Within r²SCAN, SrCoZn6 [P4/mmm] is found to have a density of states within about 0.2 eV of the Fermi energy of 0.458 states/eV per atom, a spin polarization near the Fermi level of -7.93 % and a largest on-site spin moment of 1.696 Bohr magnetons.